compound; space group; case; theory; remark; result; observed
SnSe; -; sheet; PET-OMat-S (machine-learned potential); -; minimum optical phonon frequency ω_min at the Γ point (imaginary modes negative) 45.30 cm-1; -
ordered PbS₀.₅Se₀.₅; -; ultrathin sheet; DFT (LDA); doubtful; electron affinity χ 3.41 eV; -
ordered Sc₁.₅Al₁.₅YN₄; #8; -1.6% biaxial strain parallel to (010); DFT (r2SCAN); -; "longest center-to-vertex distance in the N coordination polyhedron 2.363 Å; strain component in the direction normal to (010) 1.215 %"; -
2H-Si₀.₅Ge₀.₅; -; uniaxially strained by -3.6% along [0001], zero transverse strain; Tersoff (force field); -; "elastic strain energy 16.10 meV atom⁻¹; uniaxial stress σ (positive in tension) -6.879 GPa"; -
Ge4SSe2Te; Pm; -; rVV10; without LO-TO splitting; ω_max(Γ) 273 cm-1; -
Co₅VSc₂B₂; #127; -; DFT-PBE; -; largest local magnetic moment (spin contribution) 0.000 μ_B; -
ordered In₀.₅Al₁.₅O₃; #8; same cell size and shape as GaAl₃O₆; DFT-PBE; doubtful; reciprocal of the direction-averaged inverse hole effective mass 0.990 m_e; -
Cd5S4Se; Cm; +1% biaxial strain in the (010) plane; PBE0@PBE; -; computed smallest valence-to-conduction band gap at the same k-point 2.356 eV; -
ZnNaP; #186; -; DFT-PBEsol; -; CBM effective mass 0.11 m_e; -
Ni₅CuFe₂; #47; +1% (001) biaxial strain, out-of-plane dimension fixed; EAM (force field); -; "elastic strain energy 2.138 meV atom⁻¹; average in-plane stress (σxx + σyy)/2 (tensile > 0) 2.954 GPa"; -
Ag₇LiO₄; #12; +1.5% biaxial strain parallel to (100); DFT-PBEsol; -; cell volume per atom 16.5 Å³ per atom; -
sodium ferrate (Na₂FeO₄); #63; -0.8% biaxial strain parallel to (001); PET-OMat-S (machine-learned potential); -; minimum optical phonon frequency ω_min at the Γ point (imaginary modes negative) 17.25 cm-1; -
CoPdGeSi; #6; -; PET-OMat-S (machine-learned potential); without LO-TO splitting; ω_max(Γ) 368 cm-1; -
L12 Ga₃Lu; -; uniaxially strained by +4.5% along [111], zero transverse strain; optB88-vdW; -; "density of states within about 0.2 eV of the Fermi energy 0.382 states/eV per atom; average Fermi velocity 7.751 10⁵ m/s; elastic strain energy 13.51 meV atom⁻¹; uniaxial stress σ (positive in tension) 4.395 GPa"; -
Mg2Zn2SeTe3; Pm; -; B3LYP; -; computed smallest valence-to-conduction band gap at the same k-point 2.130 eV; -
HfSi₅N₈; #166; -; DFT-PBE; without LO-TO splitting; ω_max(Γ) 922 cm-1; -
ordered Sn₀.₅Ge₀.₅O₂; #119; [001] axis strained uniaxially by +1.2%; PBE+D3(BJ); without LO-TO splitting; ω_max(Γ) 757 cm-1; -
Mg4PbSiO8; F-43m; +2% biaxial strain in the (111) plane; DFT-PBEsol; -; "elastic strain energy 6.875 meV atom⁻¹; average in-plane stress (σxx + σyy)/2 (tensile > 0) 5.247 GPa"; -
K₄Sb₃; #63; -; DFT-PBE; -; cell volume per atom 41.4 Å³ per atom; -
Mn₃CoLi₂O₈; #160; -; SevenNet-0 (machine-learned potential); -; cell volume per atom 10.2 Å³ per atom; -
ordered Sn₀.₂₅Si₀.₂₅Ge₀.₅; #115; -; r²SCAN+SOC; doubtful: it includes the strain energy of another functional's geometry; formation enthalpy 0.08 eV/atom; -
rock salt silver monofluoride; #225; -; DFT-PBE; without LO-TO splitting; ω_max(Γ) 164 cm-1; zone-centre TO phonon = 5.1 THz (NaCl structure)
B₃PSb₂; #156; +1% biaxial strain parallel to (0001); DFT (r2SCAN); -; "reciprocal of the direction-averaged inverse hole effective mass 0.214 m_e; elastic strain energy 2.934 meV atom⁻¹; average in-plane stress (σxx + σyy)/2 (tensile > 0) 2.891 GPa"; -
Mg₂Lu; #227; -; MACE-MPA-0 (machine-learned potential); -; "GH 24.75 GPa; isotropic Young's modulus in the Voigt–Reuss–Hill (VRH) scheme 61.91 GPa; C11 69.01 GPa; C12 27.59 GPa; C44 27.88 GPa; Poisson's ratio (Voigt–Reuss–Hill average) 0.251"; -